DFT results

Compound	Symmetry	Case	Functional	Remark	Result
interstitial H in amorphous In-Ge-O with an In/Ge atomic ratio of 5/1	-	mean over sites	HSE06 + transition-state theory with r2SCAN prefactors	a learned potential made the glass; not checked against measurements	log10 proton-transfer rate constant (s⁻¹) at 100 °C, O–H···O → O···H–O, lowest-barrier hop, q = +1 5.6; log10 proton-transfer rate constant (s⁻¹) at 250 °C, O–H···O → O···H–O, lowest-barrier hop, q = +1 7.6
bilayer of GaSe-type GaInSe2 (Se-Ga-In-Se from the bottom) on ZrSe2 midway between AbC AccA and AbC BaaB stacking	-	sites lettered from the bottom, anions in capitals, strained to a common lattice	LDA	not checked against measurements	energy relative to AbC AccA stacking 25.82 meV per unit cell; interlayer spacing d (between the facing atomic planes) 3.089 Å; electrostatic potential jump from the vacuum below to the vacuum above -212.2 mV
Si(110)–H (one H per top Si atom) modified by 1.6 nm⁻² of added H	-	recoil ejection of SiH2 from the surface, kick along the outward normal to the group SiH2 as a whole, which has 2 Si-Si bonds to the surface and whose Si lies 1.30 Å below the highest atom, 1.25 nm² cell at 0 K, one trajectory after a recoil of 6.839 eV	r2SCAN molecular dynamics	-	maximum retarding force on the recoiling SiH₂ fragment 3.65 eV/Å; Δz of SiH₂ at F_max 1.14 Å; polar emission angle of SiH₂ on clearing the surface 22 °; lateral center-of-mass kinetic energy of SiH₂ upon detachment from the surface 0.08 eV; rovibrational kinetic energy of SiH₂ as it clears the surface 0.04 eV; kinetic energy E_k of the slab as the SiH₂ comes free of the surface 0.49 eV
luzonite Ga3AlAs4	P-43m	aluminum-site bismuth, atomically ordered alloy	HSE06	-	spectral width of the emission at room temperature (h⁺ capture, initial q = 0) 0.19 eV